Calculated properties

r2SCAN+rVV10 predicts that hexagonal CrH (P6_3/mmc, no. 194) has an isotropic Poisson's ratio of 0.110. LAK predicts that antifluorite Li2O has an isotropic Poisson's ratio of 0.164.